First-principles data

compound  space group  method  ρ0λ within the basal plane [10⁻¹⁶ Ω m²]  ρ0λ along c [10⁻¹⁶ Ω m²]
Cu2SnSb  #166  GGA-PBEsol  8.418  6.192